DFT results

gas-phase dissociative ionization e⁻ + ScCl3(SMe2) → ScCl2(SMe2) + Cl⁺ + 2 e⁻ / ωB97M-V//ωB97X-D3(BJ) (remark: not checked against measurements) / 0 K thermochemical limit for the reaction: 18.25 eV
gas-phase dissociative electron attachment e⁻ + GaMeBr → GaBr⁻ + CH3 / CCSD(T)//ωB97X-D3(BJ) (remark: not checked against measurements) / 0 K thermochemical limit for the reaction: 0.52 eV
Cu2O(100) with 5.6 bridging OH per 100 Å² (model for the native oxide on copper), tetrakis(ethylmethylamido)hafnium adsorbed, 1.43 nm² cell, gas at 10 Pa / transition-state theory on HSE06-D3(BJ)//r2SCAN+rVV10 (remark: not checked against measurements) / log10(θ) at adsorption-desorption equilibrium for the intact molecule, 250 °C, reactions ignored: -2.9
SiH2(NMe2)2 adsorbed on Si(100)-(2×1), with one OH and one H on each dimer, and every OH on the same side of the row, coverage 0.85 per nm², intact / ωB97M-V//r2SCAN+rVV10 (remark: not checked against measurements) / E_ads (negative for stable adsorption): -0.88 eV
t-Hf0.5Zr0.5O2:La (P42/nmc) with 6.25% La on the cation sublattice and 1.56% charge-compensating V_O on the O sublattice, clamped to the polar phase's (111) plane at 0% biaxial strain, in its own lowest orientation, one quasi-random Hf15Zr15La2O63 cell / DFT-LDA (remark: the same calculation in r2SCAN+rVV10 missed its lab check; the tetragonal cell is distorted, and is tetragonal only on average) / energy relative to the polar orthorhombic Pca2_1 film: 6.2 meV per formula unit
hexagonal GaN, substitutional copper on the gallium site, net spin 2 μB at charge 0 and 1 μB at charge -1 / HSE (remark: such values missed their lab check) / E_rel (q = 0, from the q = -1 geometry): 0.42 eV / HR factor, q = 0, starting at the q = -1 geometry: 8.4 / effective vibrational energy ħΩ of the charge 0 state along the 0/-1 configuration coordinate: 40 meV / E_rel (q = -1, from the q = 0 geometry): 0.45 eV / HR factor, q = -1, starting at the q = 0 geometry: 8.8 / effective vibrational energy ħΩ of the charge -1 state along the 0/-1 configuration coordinate: 42 meV
amorphous In-Ga-Zn-O (In:Ga:Zn = 1:3:6), O atom (neighbours Ga at 1.78 Å (which has 4 O), Ga at 1.80 Å (4 O), Zn at 2.16 Å (5 O)), defect-free, quenched sample 2, 1 eV broadening, energy scale calibrated to ZnO's measured peak / LAK with a full core hole on r2SCAN geometries (remark: not checked against measurements; a learned potential made the glass) / O K-edge absorption cross section at the 1st of 4 peaks: 0.81 Mb / absolute height of the 2nd of 4 peaks in the oxygen K-edge absorption spectrum: 0.95 Mb / O K-edge absorption cross section at the 3rd of 4 peaks: 0.80 Mb / cross section at the 4th of 4 maxima in the O K-edge XANES: 0.49 Mb
F_O defect in a-In-Ga-O (In/Ga = 2/1), at an O site originally bonded to Ga at 1.84 Å, In at 2.11 Å, In at 2.20 Å / HSE06 (relaxed in HSE06) (remark: a learned potential made the glass; not checked against measurements; one site in one model) / transition level (1+/1-) below Ec: -0.96 eV
F⁻ + CF2⁺ ion-pair channel of gas-phase CF3 under electron impact / PBE0-D3(BJ)//ωB97X-D3(BJ) (remark: not checked against measurements) / 0 K thermochemical limit for the reaction: 11.77 eV
Mo(110), with half a layer of O in threefold hollows (2×1), C atom (bonded to 3 H and Si; one of 2 alike) of intact adsorbed SiMe2(NMe2)2, coverage 0.89 per nm² / PBEsol ΔSCF on r2SCAN+rVV10 geometries (remark: not checked against measurements; the hole is probably overscreened in this small cell) / C 1s XPS chemical shift vs. C bonded to 3 H and Si in BDMADMS vapor with the adsorbate-free surface's work function added: -0.47 eV
surface reaction SiCl3N(C(CH3)(NCH3))(CH3)(ads) → Me-amd(ads) + SiCl3(ads) on CoSi(100) (Co/Si termination), Me-amd: N,N'-dimethylacetamidinate / RPBE//rev-vdW-DF2 (remark: DFT didn't follow the whole path) / transition-state energy relative to the gas-phase reactant: 1.00 eV
amorphous In-Ga-Zn-O (In:Ga:Zn = 4:1:1), O vacancy (charge +1; the missing O was bonded to 2 In and 1 Ga; nearest metals In at 1.5 Å, Ga at 2.6 Å, In at 2.7 Å, Zn at 3.2 Å and In at 4.7 Å) / r²SCAN (remark: not checked against measurements; a learned potential made the glass; this form is never the stable one in HSE06) / standard deviation of the complete electron paramagnetic resonance line shape from hyperfine coupling to indium, gallium and hydrogen nuclei: 637.1 mT / standard deviation σ of the entire In, Ga and H hyperfine pattern in ESR after removing the nucleus with the largest contribution: 9.2 mT / effective fraction of the ~170-atom cell over which the spin is delocalised (participation ratio): 0.023
gaseous GeF3I, name: trifluoroiodogermane / r2SCAN-D4//ωB97X-D3(BJ) (remark: not checked against measurements; probably a little low, as the bonds to iodine come out too short) / VEA: 0.75 eV / negative-ion vertical detachment energy: 3.49 eV
a-Si3N4 surface bearing 4.3 NH2 groups and 4.3 NH groups per nm², reaction [C11H19O2]* + RuO4 → [C11H19O2]O2RuO2* at a full inhibitor layer of 2,2,6,6-tetramethyl-3,5-heptanedione (enol) (bound by Hthd + NH2* → C11H19O2* + NH3; 1.7 per nm²), less one molecule per cell,, 1.16 nm² cell, gas at 10 Pa / transition-state theory on HSE06-D3(BJ)//r2SCAN+rVV10 (remark: not checked against measurements; its edge-sharing tetrahedra may be unusually reactive; one patch of a glass that a learned potential made; the reference layer relaxed to a lower form; the slab has a lower form; with estimated vibrations) / activation energy for reaction out of the adsorbed state from the Arrhenius equation at 250 °C: 0.40 eV / log10 k_fwd (k_fwd in s⁻¹, adsorbed reactant) at 250 °C: 8.2 / common logarithm of the rate coefficient for the reverse process (per second) at 250 °C: -5.3 / log10(r_fwd / s⁻¹) per site at 250 °C, reverse reaction neglected: 2.8
the intrinsic stacking fault on (111) in a random fcc Cu0.917Si0.083 alloy, without segregation / RPBE on r2SCAN geometries (remark: the same calculation in r2SCAN missed its lab check) / stacking fault energy (SFE): -5.5 mJ/m²
freestanding HfO2 membrane with (001) faces and 2 cation layers, derived from the polar oIII polymorph (Pca2_1), polar axis c, with 2 H2O taken up on each face per 26 Å² cell, faces named by its polarization as cut / r2SCAN+rVV10 (remark: not checked against measurements; the film left that phase as it relaxed, and what it became depends on the search) / average bond length d_avg of O coordinated to 3 metal atoms at the surface with positive polarization charge: 2.07 Å / mean net Bader charge of O coordinated to 3 metal atoms at the positive polar face: -1.30 e / average bond length of OH coordinated to 2 cations on the positively polarized surface: 2.19 Å / average Bader charge of OH coordinated to 2 cations on the positively polarized surface: -0.69 e
PSG with a 1:8 P:Si atomic ratio (modeled as Si32P4O74), reaction P=O + H2O → P(OH)-OH of one molecule with one P=O bond, at one 1.45 Å bond picked for a low transition state, with the attacked P bonded to 4 O, and the double bond's O to 1 P / r2SCAN on r2SCAN+rVV10 geometries (remark: not checked against measurements; the glass is a bond-switching model) / E(pre-reaction complex) − E(empty glass) − E(free molecule): -0.37 eV
bare W(110) versus amorphous Si3N4 with 4.3 NH2 and 4.3 NH per nm², initial uptake of MoCl5 after the inhibitor isopropanol (100 Pa; a layer with a one-molecule gap in each cell wherever it stays), precursor at 10 Pa / transition-state theory on optB88-vdW//r2SCAN+rVV10 (no better than guessing on published processes) (remark: r2SCAN+rVV10 missed its lab check on sticking probabilities; first steps on ideal surfaces, not a film's selectivity; one patch of a glass that a learned potential made; the slab has a lower form; this approach missed its lab check on selectivity; uptake on Si3N4 is rough; uptake on W(110) is rough) / log10 of the ratio of the uptake rate on W(110) to that on Si3N4 at 250 °C: 0.0 / log10 of the ratio of the uptake rate on W(110) to that on Si3N4 at 400 °C: 0.0 / log10 of the ratio of the uptake rate on W(110) to that on Si3N4 at 550 °C: 0.4
bare TiC(100) slab, reaction HfCl4 → HfCl3* + Cl* at a full inhibitor layer of butanethiol (bound by BuSH → C4H9S* + H*; 2.5 per nm²), less one molecule per cell,, 1.21 nm² cell, gas at 10 Pa / transition-state theory on optB88-vdW//r2SCAN+rVV10 (remark: not checked against measurements; with estimated vibrations) / activation energy for reaction out of the adsorbed state from the Arrhenius equation at 250 °C: 1.18 eV / log10 k_fwd (k_fwd in s⁻¹, adsorbed reactant) at 250 °C: 1.8 / common logarithm of the rate coefficient for the reverse process (per second) at 250 °C: 11.7 / log10(r_fwd / s⁻¹) per site at 250 °C, reverse reaction neglected: 1.8
alpha-cristobalite SiO2 (101) surface carrying 4.9 × 10¹⁴ single silanols/cm², band of the O-H stretch of OH bonded to Hf (the highest in wavenumber of 3 such; one mode per cell) at the reacting site before the step Hf-O-H* + HfCl4 → Hf-O-HfCl3* + HCl (earlier: HfCl4 binds at O-H and loses Cl as HCl, then H2O replaces the grafted group's Cl with OH, releasing HCl (three times)), 1.6 nm² cell / r2SCAN+rVV10 (remark: such values missed their lab check in r2SCAN+rVV10) / ω_harm: 3928 cm⁻¹ / Morse-estimated fundamental ν01: 3743 cm⁻¹ / harmonic frequency of the deuterated isotopologue (D replacing H): 2864 cm⁻¹
amorphous TiO2 film surface with an areal OH density of 4.1/nm², H2O adsorbed on a full inhibitor layer of acetylacetone (enol) (bound by Hacac + OH* → C5H7O2* + H2O; 2.0 per nm²), 1.46 nm² cell / HSE06-D3(BJ)//r2SCAN+rVV10 (remark: r2SCAN+rVV10 missed its lab check on layers' densities and losses; one patch of a glass that a learned potential made) / adsorption energy for molecular (undissociated) adsorption, negative if favorable: -0.65 eV
YAG (Al5O12Y3) (space group Ia-3d, no. 230), phosphorus interstitial / r²SCAN (remark: the guest may have taken a host atom's site) / Bader charge of the P atom in charge state -3: -1.98 e
gas-phase dissociative electron attachment e⁻ + As(vinyl) → As + C2H3⁻ / CCSD(T)//ωB97X-D3(BJ) (remark: not checked against measurements) / 0 K thermochemical limit for the reaction: 2.06 eV
dissociation of SiH2N(C(CH3)(NCH3))(CH3)* into Me-amd* and SiH2* on Ru/Si-terminated RuSi(110) (CsCl structure), Me-amd: N,N'-dimethylacetamidinate / r2SCAN+rVV10//rev-vdW-DF2 (remark: the same calculation in rev-vdW-DF2 missed its lab check) / barrier height from the adsorbed reactant to the transition state: 0.68 eV